DFT results

CCSD(T) with measured sublimation enthalpies and rev-vdW-DF2's formation energy of the solid gives the reaction 2 Ni(CH2CHCH2)Cp(g) + SiH2Cl2(g) → Ni2Si(s) + 2 CpH(g) + 2 CH2CCH2(g) + 2 HCl(g) a reaction enthalpy at 298 K of 2.25 eV.

ωB97M(2) with measured sublimation enthalpies gives the reaction Rh(acac)(CO)2(g) + 3 O2(g) → Rh(s) + 3 CO2(g) + 4 CO(g) + 7/2 H2(g) (acac: acetylacetonate) (remark: the same calculation in ωB97M-V missed its lab check) a reaction enthalpy at 298 K of -9.66 eV.

ωB97M-V with measured sublimation enthalpies predicts that the reaction MoH2(EtCp)2(g) + 28 N2O(g) → Mo(s) + 14 CO2(g) + 10 H2(g) + 28 N2(g) (remark: this method missed its lab check) has a reaction enthalpy at 298 K of -83.37 eV.

ωB97M-V with measured sublimation enthalpies and rev-vdW-DF2's formation energy of the solid gives the deposition reaction TiF4 + 3 SiH3CH3 → TiSi2 + SiF4 + 3 H2 + 3 CH4 (solid TiSi2, all other species gaseous) (remark: this method missed its lab check) a reaction enthalpy at 298 K of -3.04 eV.